Relaxed structures from a DFT study of W on Zr's site at the prismatic ⟨a⟩ edge dislocation in Zr (P63/mmc)

They can include metastable forms and reference structures, such as a clean host or a free molecule. Learned potentials proposed many of the starting structures, and made any amorphous part.

The defect in the dipole's cell (WZr647), relaxed in PBEsol with the first 418 atoms held:
648
Lattice="42.8226 0 0 1.4974 33.2304 0 0 0 10.2462" pbc="T T T"
Zr 22.397 1.718 0.001
Zr 19.105 1.843 0.001
Zr 42.098 1.768 0.001
Zr 2.595 1.905 0.001
Zr 5.899 1.98 0.001
Zr 9.207 1.999 0
Zr 12.515 1.992 0
Zr 15.815 1.95 0.001
Zr 27.325 4.314 0.002
Zr 24.057 4.397 0.002
Zr 40.414 4.427 0.001
Zr 20.778 4.509 0.001
Zr 0.894 4.551 0.001
Zr 17.471 4.646 0.001
Zr 4.231 4.682 0.001
Zr 7.544 4.727 0
Zr 10.853 4.735 0
Zr 14.162 4.714 0.001
Zr 28.981 7.032 0.002
Zr 32.212 7.011 0.002
Zr 35.45 7.041 0.002
Zr 25.745 7.098 0.002
Zr 38.702 7.116 0.001
Zr 22.488 7.199 0.002
Zr 41.988 7.227 0.001
Zr 19.185 7.325 0.002
Zr 2.51 7.369 0
Zr 5.886 7.537 -0.001
Zr 15.815 7.493 0.002
Zr 9.193 7.571 0
Zr 12.492 7.559 0
Zr 27.467 9.833 0.002
Zr 30.615 9.784 0.002
Zr 33.768 9.786 0.002
Zr 36.917 9.84 0.002
Zr 24.33 9.92 0.002
Zr 40.05 9.937 0.001
Zr 21.213 10.041 0.002
Zr 43.151 10.082 0
Zr 18.153 10.219 0.001
Zr 3.355 10.304 0
Zr 6.324 10.525 0
Zr 15.158 10.459 0
Zr 9.267 10.57 -0.001
Zr 12.204 10.558 0.001
Zr 29.077 12.608 0.002
Zr 32.178 12.577 0.002
Zr 35.278 12.61 0.002
Zr 25.98 12.685 0.002
Zr 38.373 12.695 0.002
Zr 22.896 12.801 0.002
Zr 41.447 12.831 0.001
Zr 1.659 13.036 0
Zr 19.847 12.976 0.001
Zr 4.687 13.236 0
Zr 16.818 13.181 0.001
Zr 7.727 13.33 0
Zr 10.751 13.344 0
Zr 13.777 13.309 0.001
Zr 24.507 15.57 0.001
Zr 21.46 15.733 0.001
Zr 42.86 15.772 0.001
Zr 18.414 15.911 0.001
Zr 3.085 15.954 0
Zr 15.351 16.044 0
Zr 6.154 16.076 0
Zr 9.221 16.135 0
Zr 12.281 16.124 0
Zr 23.054 18.491 0.001
Zr 19.999 18.65 0.001
Zr 4.565 18.797 0
Zr 16.923 18.771 0
Zr 7.654 18.88 0
Zr 10.747 18.906 0
Zr 13.839 18.861 0
Zr 21.606 21.376 0
Zr 18.519 21.497 0
Zr 6.061 21.604 0
Zr 12.302 21.647 0
Zr 15.416 21.59 0
Zr 9.18 21.653 0
Zr 20.145 24.205 0
Zr 4.434 24.31 0.001
Zr 17.028 24.303 0
Zr 7.579 24.374 0
Zr 10.735 24.395 0
Zr 13.888 24.37 0
Zr 18.805 26.991 0
Zr 5.873 27.066 0.001
Zr 9.109 27.109 0
Zr 12.341 27.111 0
Zr 15.57 27.069 0
Zr 20.538 29.638 0
Zr 4.163 29.723 0.001
Zr 17.263 29.738 0
Zr 7.441 29.791 0
Zr 10.717 29.817 0
Zr 13.992 29.8 0
Zr 22.217 32.285 0.001
Zr 2.478 32.367 0.001
Zr 18.929 32.405 0.001
Zr 5.774 32.464 0.001
Zr 9.064 32.509 0
Zr 12.359 32.514 0
Zr 15.648 32.483 0.001
Zr 20.722 0.927 2.562
Zr 0.959 1.019 2.562
Zr 17.437 1.04 2.562
Zr 4.252 1.104 2.562
Zr 7.548 1.144 2.562
Zr 10.858 1.146 2.562
Zr 14.158 1.115 2.562
Zr 25.674 3.481 2.563
Zr 22.4 3.577 2.563
Zr 42.074 3.641 2.563
Zr 19.111 3.702 2.562
Zr 2.565 3.772 2.562
Zr 5.868 3.815 2.562
Zr 9.192 3.811 2.562
Zr 12.52 3.81 2.562
Zr 15.829 3.793 2.562
Zr 30.59 6.118 2.563
Zr 33.822 6.127 2.563
Zr 24.126 6.227 2.563
Zr 27.36 6.154 2.563
Zr 37.06 6.177 2.563
Zr 20.871 6.325 2.563
Zr 40.314 6.259 2.563
Zr 0.78 6.364 2.562
Zr 4.149 6.444 2.561
Zr 7.514 6.436 2.561
Zr 10.855 6.436 2.562
Zr 14.204 6.439 2.563
Zr 17.565 6.43 2.563
Zr 32.183 8.837 2.564
Zr 25.886 8.916 2.563
Zr 29.029 8.854 2.564
Zr 35.339 8.866 2.564
Zr 38.481 8.937 2.563
Zr 22.765 9.011 2.563
Zr 41.598 9.038 2.562
Zr 19.672 9.122 2.563
Zr 1.852 9.156 2.561
Zr 7.788 9.242 2.561
Zr 10.742 9.245 2.56
Zr 13.693 9.245 2.559
Zr 4.849 9.253 2.56
Zr 16.643 9.253 2.563
Zr 27.494 11.63 2.563
Zr 30.61 11.58 2.564
Zr 33.733 11.583 2.563
Zr 36.851 11.641 2.563
Zr 24.39 11.719 2.563
Zr 39.957 11.738 2.563
Zr 21.299 11.835 2.563
Zr 43.042 11.869 2.562
Zr 3.256 12.031 2.561
Zr 18.245 11.991 2.562
Zr 6.252 12.135 2.561
Zr 9.245 12.12 2.561
Zr 12.247 12.128 2.562
Zr 15.234 12.129 2.562
Zr 25.983 14.445 2.563
Zr 22.905 14.56 2.562
Zr 41.419 14.58 2.563
Zr 19.847 14.716 2.562
Zr 1.649 14.751 2.562
Zr 4.686 14.91 2.562
Zr 16.806 14.877 2.562
Zr 7.721 14.977 2.562
Zr 10.741 14.984 2.562
Zr 13.764 14.97 2.562
Zr 24.488 17.296 2.563
Zr 21.44 17.472 2.562
Zr 18.396 17.64 2.562
Zr 3.083 17.668 2.562
Zr 6.146 17.778 2.561
Zr 9.209 17.829 2.561
Zr 12.265 17.821 2.561
Zr 15.333 17.754 2.562
Zr 20.008 20.408 2.561
Zr 16.929 20.532 2.562
Zr 4.534 20.555 2.562
Zr 7.631 20.631 2.562
Zr 13.832 20.615 2.561
Zr 10.731 20.654 2.562
Zr 21.695 23.168 2.561
Zr 18.584 23.295 2.561
Zr 6 23.404 2.562
Zr 12.303 23.443 2.561
Zr 15.45 23.387 2.561
Zr 9.15 23.45 2.561
Zr 20.449 26.014 2.561
Zr 4.234 26.131 2.562
Zr 17.187 26.119 2.561
Zr 7.483 26.199 2.562
Zr 10.718 26.221 2.562
Zr 13.95 26.192 2.561
Zr 18.88 28.819 2.561
Zr 5.808 28.908 2.562
Zr 15.611 28.906 2.561
Zr 9.079 28.956 2.562
Zr 12.346 28.957 2.561
Zr 20.542 31.496 2.562
Zr 4.143 31.59 2.562
Zr 17.265 31.596 2.562
Zr 7.425 31.656 2.562
Zr 10.708 31.683 2.562
Zr 13.991 31.662 2.562
Zr 22.397 1.718 5.124
Zr 19.105 1.843 5.124
Zr 42.098 1.768 5.124
Zr 2.595 1.905 5.124
Zr 5.899 1.98 5.124
Zr 9.207 1.999 5.123
Zr 12.515 1.992 5.123
Zr 15.815 1.95 5.124
Zr 27.325 4.314 5.125
Zr 24.057 4.397 5.125
Zr 40.414 4.427 5.124
Zr 20.778 4.509 5.124
Zr 0.894 4.551 5.124
Zr 17.471 4.646 5.124
Zr 4.231 4.682 5.124
Zr 7.544 4.728 5.123
Zr 10.853 4.735 5.123
Zr 14.162 4.714 5.124
Zr 28.981 7.032 5.125
Zr 32.212 7.011 5.125
Zr 35.45 7.041 5.125
Zr 25.745 7.098 5.125
Zr 38.702 7.116 5.125
Zr 22.489 7.199 5.125
Zr 41.988 7.227 5.124
Zr 19.185 7.325 5.125
Zr 2.51 7.369 5.123
Zr 5.886 7.537 5.122
Zr 15.815 7.493 5.125
Zr 9.193 7.571 5.123
Zr 12.492 7.559 5.123
Zr 27.467 9.833 5.125
Zr 30.615 9.784 5.125
Zr 33.768 9.786 5.125
Zr 36.917 9.84 5.125
Zr 24.33 9.92 5.125
Zr 40.05 9.937 5.124
Zr 21.213 10.041 5.125
Zr 43.151 10.082 5.123
Zr 18.153 10.219 5.124
Zr 3.355 10.304 5.123
Zr 6.324 10.525 5.123
Zr 15.158 10.459 5.123
Zr 9.267 10.57 5.123
Zr 12.204 10.558 5.124
Zr 29.077 12.608 5.125
Zr 32.178 12.577 5.125
Zr 35.278 12.609 5.125
Zr 25.98 12.685 5.125
Zr 38.373 12.694 5.125
Zr 22.896 12.801 5.125
Zr 41.447 12.831 5.124
Zr 1.659 13.036 5.123
Zr 19.847 12.975 5.125
Zr 4.687 13.236 5.123
Zr 16.818 13.181 5.124
Zr 7.727 13.33 5.123
Zr 10.75 13.344 5.123
Zr 13.776 13.309 5.124
Zr 24.507 15.57 5.124
Zr 21.46 15.733 5.124
Zr 42.86 15.772 5.124
Zr 18.414 15.911 5.124
Zr 3.085 15.954 5.123
Zr 15.351 16.044 5.124
Zr 6.154 16.076 5.123
Zr 9.221 16.135 5.123
Zr 12.281 16.124 5.123
Zr 23.054 18.491 5.124
Zr 19.999 18.65 5.124
Zr 4.565 18.797 5.123
Zr 16.923 18.771 5.124
Zr 7.654 18.88 5.123
Zr 10.747 18.906 5.123
Zr 13.839 18.861 5.123
Zr 21.606 21.376 5.123
Zr 18.519 21.497 5.123
Zr 6.061 21.604 5.123
Zr 12.302 21.647 5.123
Zr 15.416 21.59 5.123
Zr 9.18 21.653 5.123
Zr 20.145 24.205 5.123
Zr 4.434 24.31 5.124
Zr 17.028 24.303 5.123
Zr 7.579 24.374 5.123
Zr 10.735 24.395 5.123
Zr 13.888 24.37 5.123
Zr 18.805 26.991 5.123
Zr 5.873 27.066 5.124
Zr 9.109 27.109 5.123
Zr 12.341 27.111 5.123
Zr 15.57 27.069 5.123
Zr 20.538 29.638 5.123
Zr 4.163 29.723 5.124
Zr 17.263 29.738 5.123
Zr 7.441 29.791 5.123
Zr 10.717 29.817 5.123
Zr 13.992 29.8 5.123
Zr 22.217 32.285 5.124
Zr 2.478 32.367 5.124
Zr 18.929 32.405 5.124
Zr 5.774 32.464 5.124
Zr 9.064 32.509 5.124
Zr 12.359 32.514 5.123
Zr 15.648 32.483 5.124
Zr 20.722 0.927 7.685
Zr 0.959 1.019 7.685
Zr 17.437 1.04 7.685
Zr 4.252 1.104 7.685
Zr 7.547 1.144 7.685
Zr 10.857 1.146 7.685
Zr 14.158 1.115 7.685
Zr 25.674 3.481 7.686
Zr 22.4 3.577 7.686
Zr 42.074 3.641 7.686
Zr 19.111 3.702 7.685
Zr 2.565 3.772 7.686
Zr 5.868 3.815 7.685
Zr 9.192 3.811 7.685
Zr 12.52 3.81 7.685
Zr 15.829 3.793 7.685
Zr 30.59 6.118 7.686
Zr 33.822 6.127 7.686
Zr 24.126 6.227 7.686
Zr 27.36 6.154 7.686
Zr 37.06 6.177 7.686
Zr 20.871 6.325 7.686
Zr 40.314 6.259 7.686
Zr 0.78 6.364 7.685
Zr 4.149 6.444 7.684
Zr 7.513 6.436 7.684
Zr 10.855 6.436 7.685
Zr 14.203 6.439 7.686
Zr 17.565 6.43 7.686
Zr 32.183 8.837 7.687
Zr 25.886 8.916 7.686
Zr 29.029 8.854 7.687
Zr 35.339 8.866 7.687
Zr 38.481 8.937 7.686
Zr 22.765 9.011 7.686
Zr 41.598 9.038 7.685
Zr 19.672 9.122 7.686
Zr 1.852 9.156 7.684
Zr 7.788 9.242 7.684
Zr 10.742 9.245 7.683
Zr 13.693 9.245 7.682
Zr 4.849 9.253 7.683
Zr 16.643 9.253 7.686
Zr 27.495 11.63 7.686
Zr 30.61 11.58 7.687
Zr 33.733 11.583 7.687
Zr 36.851 11.641 7.686
Zr 24.39 11.719 7.686
Zr 39.957 11.738 7.686
Zr 21.299 11.835 7.686
Zr 43.042 11.869 7.685
Zr 3.256 12.031 7.684
Zr 18.245 11.991 7.685
Zr 6.252 12.135 7.684
Zr 9.245 12.12 7.684
Zr 12.247 12.129 7.685
Zr 15.234 12.129 7.685
Zr 25.983 14.445 7.686
Zr 22.905 14.56 7.686
Zr 41.419 14.58 7.686
Zr 19.847 14.716 7.685
Zr 1.649 14.751 7.685
Zr 4.686 14.91 7.685
Zr 16.806 14.877 7.685
Zr 7.721 14.977 7.685
Zr 10.741 14.984 7.685
Zr 13.764 14.969 7.685
Zr 24.488 17.296 7.686
Zr 21.44 17.472 7.685
Zr 18.396 17.64 7.685
Zr 3.083 17.668 7.685
Zr 6.146 17.778 7.684
Zr 9.209 17.829 7.684
Zr 12.265 17.821 7.684
Zr 15.333 17.754 7.685
Zr 20.008 20.408 7.684
Zr 16.929 20.532 7.684
Zr 4.534 20.555 7.685
Zr 7.631 20.631 7.685
Zr 13.832 20.615 7.684
Zr 10.731 20.654 7.685
Zr 21.695 23.168 7.684
Zr 18.584 23.295 7.684
Zr 6 23.404 7.685
Zr 12.303 23.443 7.684
Zr 15.45 23.387 7.684
Zr 9.15 23.45 7.684
Zr 20.449 26.014 7.684
Zr 4.234 26.131 7.685
Zr 17.187 26.119 7.684
Zr 7.483 26.199 7.685
Zr 10.719 26.221 7.684
Zr 13.95 26.192 7.684
Zr 18.88 28.819 7.685
Zr 5.808 28.908 7.685
Zr 15.611 28.906 7.684
Zr 9.079 28.956 7.684
Zr 12.346 28.957 7.685
Zr 20.542 31.496 7.685
Zr 4.143 31.59 7.685
Zr 17.265 31.596 7.685
Zr 7.425 31.656 7.685
Zr 10.708 31.683 7.685
Zr 13.991 31.662 7.685
Zr 25.683 1.61 0.001
Zr 28.958 1.558 0.001
Zr 32.243 1.553 0
Zr 35.528 1.599 0.001
Zr 38.802 1.662 0.002
Zr 30.591 4.271 0.004
Zr 33.859 4.284 -0.001
Zr 37.134 4.342 0.002
Zr 30.641 15.411 0.002
Zr 33.692 15.408 0.001
Zr 27.572 15.457 0.002
Zr 36.753 15.479 0.001
Zr 39.817 15.597 0
Zr 29.123 18.246 0.003
Zr 32.153 18.265 0.008
Zr 38.196 18.355 0.003
Zr 41.243 18.517 0
Zr 1.483 18.674 0
Zr 24.646 21.222 0.007
Zr 39.618 21.233 0
Zr 42.676 21.394 0.002
Zr 2.951 21.511 0.001
Zr 29.108 23.959 0
Zr 37.937 23.97 0.009
Zr 23.218 24.103 0.001
Zr 40.993 24.1 0.004
Zr 1.291 24.21 0
Zr 25.484 26.798 0.005
Zr 28.954 26.774 0.024
Zr 42.219 26.881 0.004
Zr 2.642 26.985 0.002
Zr 27.18 29.409 0.004
Zr 37.129 29.419 0.028
Zr 23.852 29.497 0.004
Zr 40.41 29.488 0.003
Zr 43.709 29.619 0
Zr 32.12 32.079 0.019
Zr 38.699 32.147 0.009
Zr 25.521 32.157 0
Zr 41.99 32.239 0.007
Zr 33.631 21.193 0.075
Zr 34.96 24.13 0.153
Zr 32.476 26.761 0.195
Zr 27.293 0.73 2.562
Zr 30.583 0.722 2.563
Zr 33.879 0.718 2.563
Zr 24.01 0.806 2.562
Zr 37.154 0.773 2.562
Zr 40.458 0.885 2.562
Zr 28.939 3.423 2.563
Zr 32.224 3.415 2.563
Zr 35.493 3.45 2.563
Zr 38.771 3.522 2.562
Zr 32.16 14.325 2.564
Zr 29.069 14.36 2.563
Zr 35.251 14.367 2.564
Zr 38.337 14.464 2.564
Zr 30.616 17.111 2.563
Zr 33.67 17.107 2.563
Zr 27.548 17.16 2.563
Zr 36.729 17.194 2.563
Zr 39.797 17.329 2.563
Zr 42.848 17.504 2.562
Zr 29.106 19.892 2.562
Zr 32.112 19.918 2.563
Zr 35.135 19.923 2.563
Zr 26.065 19.999 2.562
Zr 38.168 20.063 2.563
Zr 23.041 20.218 2.562
Zr 41.201 20.259 2.563
Zr 1.439 20.432 2.563
Zr 30.562 22.585 2.561
Zr 27.643 22.692 2.563
Zr 36.39 22.759 2.564
Zr 24.715 22.986 2.562
Zr 39.443 22.996 2.563
Zr 33.395 23.057 2.565
Zr 42.533 23.187 2.563
Zr 2.846 23.31 2.562
Zr 30.662 25.576 2.563
Zr 27.235 25.7 2.562
W 34.029 25.729 2.564
Zr 37.067 25.699 2.563
Zr 23.805 25.902 2.562
Zr 40.499 25.893 2.564
Zr 43.806 26.026 2.563
Zr 35.219 28.322 2.562
Zr 28.827 28.509 2.563
Zr 38.703 28.521 2.563
Zr 25.5 28.577 2.562
Zr 32.084 28.581 2.563
Zr 22.159 28.706 2.562
Zr 42.055 28.705 2.562
Zr 2.528 28.824 2.562
Zr 30.42 31.235 2.562
Zr 33.773 31.235 2.563
Zr 36.996 31.228 2.562
Zr 27.138 31.27 2.563
Zr 40.324 31.333 2.562
Zr 23.835 31.37 2.562
Zr 43.666 31.485 2.562
Zr 32.475 26.761 4.932
Zr 34.961 24.13 4.976
Zr 25.683 1.61 5.125
Zr 28.957 1.558 5.125
Zr 32.243 1.553 5.125
Zr 35.528 1.599 5.124
Zr 38.802 1.662 5.123
Zr 30.591 4.271 5.123
Zr 33.859 4.284 5.127
Zr 37.134 4.342 5.124
Zr 30.641 15.411 5.125
Zr 33.691 15.408 5.126
Zr 27.572 15.457 5.125
Zr 36.753 15.479 5.126
Zr 39.817 15.596 5.126
Zr 29.123 18.246 5.122
Zr 26.089 18.327 5.128
Zr 32.153 18.265 5.118
Zr 35.152 18.272 5.128
Zr 38.196 18.354 5.123
Zr 41.244 18.517 5.125
Zr 1.483 18.674 5.125
Zr 27.642 21.088 5.132
Zr 36.6 21.101 5.132
Zr 24.646 21.222 5.118
Zr 33.631 21.191 5.052
Zr 39.618 21.233 5.127
Zr 42.676 21.393 5.124
Zr 2.951 21.511 5.124
Zr 26.208 23.986 5.13
Zr 29.108 23.96 5.132
Zr 37.938 23.97 5.119
Zr 23.218 24.103 5.123
Zr 40.992 24.099 5.123
Zr 1.291 24.21 5.126
Zr 25.484 26.798 5.119
Zr 28.955 26.774 5.101
Zr 38.939 26.775 5.132
Zr 22.088 26.896 5.125
Zr 42.219 26.881 5.122
Zr 2.642 26.985 5.123
Zr 27.18 29.409 5.122
Zr 30.513 29.385 5.148
Zr 33.832 29.439 5.15
Zr 37.13 29.419 5.096
Zr 23.852 29.496 5.12
Zr 40.409 29.488 5.122
Zr 43.709 29.619 5.125
Zr 28.824 32.083 5.135
Zr 32.12 32.079 5.106
Zr 35.429 32.109 5.14
Zr 38.699 32.147 5.115
Zr 25.521 32.157 5.125
Zr 41.99 32.239 5.119
Zr 30.633 21.089 5.152
Zr 32.006 24.01 5.191
Zr 35.636 26.81 5.187
Zr 27.297 0.729 7.686
Zr 30.581 0.706 7.686
Zr 33.884 0.744 7.686
Zr 24.01 0.806 7.685
Zr 37.168 0.784 7.686
Zr 40.468 0.89 7.686
Zr 28.943 3.423 7.686
Zr 32.213 3.417 7.686
Zr 35.5 3.456 7.686
Zr 38.776 3.527 7.686
Zr 32.156 14.325 7.687
Zr 29.068 14.361 7.686
Zr 35.253 14.368 7.687
Zr 38.338 14.465 7.686
Zr 30.618 17.106 7.686
Zr 33.664 17.107 7.686
Zr 27.552 17.161 7.686
Zr 36.733 17.2 7.686
Zr 39.796 17.336 7.686
Zr 42.846 17.505 7.686
Zr 29.104 19.896 7.685
Zr 32.149 19.889 7.686
Zr 26.06 20.011 7.685
Zr 35.118 19.968 7.686
Zr 38.16 20.076 7.686
Zr 23.042 20.217 7.685
Zr 41.2 20.268 7.686
Zr 1.438 20.435 7.686
Zr 33.528 22.641 7.686
Zr 27.661 22.728 7.687
Zr 30.594 22.676 7.685
Zr 36.423 22.821 7.687
Zr 24.708 22.963 7.685
Zr 39.444 23.019 7.687
Zr 42.532 23.188 7.686
Zr 2.848 23.309 7.686
Zr 27.214 25.729 7.684
Zr 30.529 25.704 7.687
Zr 33.855 25.665 7.687
Zr 37.204 25.736 7.686
Zr 23.811 25.893 7.684
Zr 40.533 25.902 7.686
Zr 43.814 26.03 7.686
Zr 32.136 28.398 7.686
Zr 28.807 28.499 7.686
Zr 25.477 28.582 7.686
Zr 35.459 28.558 7.685
Zr 38.723 28.572 7.686
Zr 22.159 28.707 7.685
Zr 42.061 28.709 7.685
Zr 2.533 28.825 7.685
Zr 30.478 31.212 7.686
Zr 33.731 31.244 7.686
Zr 27.138 31.266 7.686
Zr 37.066 31.26 7.685
Zr 23.83 31.37 7.685
Zr 40.357 31.359 7.685
Zr 43.669 31.491 7.685
Zr 26.089 18.327 10.244
Zr 35.151 18.272 10.244
Zr 27.642 21.088 10.24
Zr 30.633 21.087 10.219
Zr 36.6 21.102 10.241
Zr 26.208 23.987 10.241
Zr 32.006 24.009 10.185
Zr 35.638 26.81 10.184
Zr 38.94 26.774 10.241
Zr 22.088 26.896 10.245
Zr 30.513 29.385 10.223
Zr 33.832 29.438 10.221
Zr 28.824 32.083 10.237
Zr 35.429 32.109 10.231
